Simulation summary

- TaIr8 in I4/mmm: GFN1-xTB (tight binding) V/N 15 Å^3/atom
- CoVGe2 in P4/nmm, No. 129: SevenNet-0 (machine-learned potential) (remark: doubtful: it relaxed to a cell whose proportions differ from the given one's by over 8%) E_form -0.2 eV atom⁻¹
- AlPt2Ti in Fm-3m, No. 225: BEEF-vdW V/N 16 Å^3/atom
- RhKCs2Cl6 in Fm-3m, No. 225: AM05 (remark: doubtful: it includes the strain energy of another functional's geometry) E_form -1.4 eV atom⁻¹
- ordered Hf0.8Zr0.2S2 in C2/m, No. 12: LDA (remark: doubtful) effective mass of electrons 0.58 m₀
- PtAgNi in Imma, No. 74, P = 4.5 GPa: GGA-PBEsol magnetic moment 0.2 μB per atom
- Fe2Te in C2/m: GGA-PBEsol V/N 16 Å^3/atom
- Ti2SiBiTe2 in P-4m2, No. 115: LDA average DOS within approximately ±0.2 eV of the Fermi level 0.529 states/eV per atom